Computed values

formula  space group  case  method  remark  result
L11 CuNi  -  -2.4% [1-100] uniaxial strain  DFT (LDA)  doubtful  average transverse strain 0.839 %
Fe2InAgTe4  I-42m  (001) plane strained biaxially by +1.5%  MACE-MPA-0 (machine-learned potential)  -  cell volume per atom 31.6 A^3/atom
YRbCs2Cl6  Fm-3m  -  DFT-PBEsol  -  effective mass of electrons 0.44 mₑ
ordered Sc0.5In0.5N  R-3m  -  DFT (LDA)  -  hole effective mass (harmonic mean over directions) 0.413 mₑ